Computed values

PBEsol predicts that $\mathrm{B_{i}}$ (q = 0) in HfTi$_{4}$NbN$_{6}$ (space group Pm) (supercell size: 24 atoms, reference: pure elements) has a formation energy of 5.59 eV.
r2SCAN gives a neutral Sn vacancy (site 3 of 3) in Ba2RhIr3Sn4 (space group P-4m2) (30-atom cell, from the pure elements) a formation energy of 3.12 eV.
r2SCAN+D3(BJ)+SOC predicts that $\mathrm{V_{Ta}}$ (q = 0) in Ta$_{4}$WRu$_{3}$ (space group I4/mmm) (supercell size: 32 atoms, reference: pure elements) (remark: doubtful: it includes the strain energy of another functional's geometry) has a formation energy of 2.27 eV.
OFR2 gives a neutral Ge vacancy (next to 4 Si) in Si5Ge2Sn3 (space group Imm2) (30-atom cell, from the pure elements) (remark: doubtful: it includes the strain energy of another functional's geometry) a formation energy of 3.53 eV.
r2SCAN gives a neutral Ti interstitial in Ti5Ge2Sb (space group I4/mcm) (32-atom cell, from the pure elements) a formation energy of 3.28 eV.
rev-vdW-DF2 predicts that $\mathrm{Se_{Hg}}$ (q = 0) (site 2 of 2) in Hg$_{2}$Zn$_{3}$Se$_{5}$ (space group Cm) (supercell size: 30 atoms, reference: pure elements) (remark: doubtful: it includes the strain energy of another functional's geometry) has a formation energy of 1.32 eV.
PBEsol gives $\mathrm{V_{Si}}$ (q = 0) (site 2 of 3) in Zr$_{2}$Pt$_{3}$NiSi$_{4}$ (space group P-4m2) (supercell size: 40 atoms, reference: pure elements) a formation energy of 2.07 eV.
r2SCAN gives $\mathrm{V_{Mo}}$ (q = 0) (site 3 of 3) in NbMo$_{7}$ (space group R-3m) (32-atom simulation cell, Mo-rich chemical potentials) a formation energy of 3.66 eV.